Calculated properties

formula, case, theory, minimum bond length from adsorbed-species nitrogen to surface ruthenium [angstrom], intra-adsorbate N–O bond length [angstrom]
NO coadsorbed with acac on Ru(0001) (acac preadsorbed at 2.5 nm⁻²), "1.59 nm² cell, acac: acetylacetonate", rev-vdW-DF2, 2.02, 1.24